Simulation summary

| Compound | Space group | Functional | DOS at E$_{F}$ [per eV per atom] |
|---|---|---|---|
| La$_{2}$Pd$_{4}$AlSi$_{3}$ | #115 | r2SCAN | 0.55 |